Calculated properties

The phosphorus–sulfur complex (P_Si–S_C) in 4H-SiC (P6₃mc) (energetically preferred configuration in each charge state) was studied in hybrid DFT (HSE06) (remark: the pair may not be bound; not checked against measurements), where its triple donor level (3+/2+) above Ev equals 1.30 eV, its pressure coefficient of the energy separation from the VBM up to the (+3/+2) level equals 7 meV/GPa and its pressure derivative of the (+3/+2) level depth below the conduction-band minimum equals -4 meV/GPa.